Calculated properties

Calculations on BaPbS2 in P4/mmm with r2SCAN+rVV10 yield a mass density of 5.76 g/cm^3, a ΔE vs. competing phases of 24 meV per atom and a cohesive energy (E_coh) of 4.41 eV atom⁻¹.

With r²SCAN, we obtain for Li3MgN in P-3m1 a mass density of 1.30 g/cm^3, a ΔE vs. competing phases of 105 meV per atom, a cohesive energy (E_coh) of 2.61 eV atom⁻¹ and a density of states at the Fermi energy of 0.19 per eV per atom.